{"compound": "gaseous SeBr4", "system": "name: selenium tetrabromide", "method": "binary-encounter-Bethe (BEB) theory on Hartree-Fock orbitals with an ωB97M-V threshold", "remark": "not checked against measurements", "total electron-impact ionization cross section at 70 eV [Å²]": 19.1, "total electron-impact ionization cross section at 100 eV [Å²]": 17.9, "total electron-impact ionization cross section at 200 eV [Å²]": 13.3, "total electron-impact ionization cross section at 500 eV [Å²]": 7.45, "total electron-impact ionization cross section at 1000 eV [Å²]": 4.42}